Simulation summary

With r2SCAN+U, we obtain for Cu3NbO4 (I23) a shear modulus of 17 GPa and a Young's modulus of 47 GPa.
With r2SCAN+rVV10, we obtain for titanium tantalum sulfide (TiTa3S6) (Cmcm) a shear modulus of 69 GPa and a Young's modulus of 168 GPa.
Calculations on Bi3SrRaK3S8 (R-3m) with r2SCAN+rVV10 yield a shear modulus of 27 GPa and a Young's modulus of 67 GPa.
Calculations on copper titanium telluride (Cu3TiTe4) (P-43m) with r2SCAN+rVV10 yield a shear modulus of 15 GPa and a Young's modulus of 40 GPa.
With r2SCAN, we obtain for KTi6C4O4 (P21/m) a shear modulus of 62 GPa and a Young's modulus of 159 GPa.
Calculations on SrAu (Cmcm) with r2SCAN+rVV10 yield a shear modulus of 20 GPa and a Young's modulus of 51 GPa.
With r2SCAN, we obtain for calcium hafnium titanium nitride (CaHf2Ti2N5) (C2/m) a shear modulus of 168 GPa and a Young's modulus of 406 GPa.
With r2SCAN, we obtain for SrCuScS3 (Cmcm) a shear modulus of 34 GPa and a Young's modulus of 87 GPa.